According to r²SCAN, tetragonal NbTiZr₂O (P4/mmm) has a cell volume per atom of 17 Å³/atom.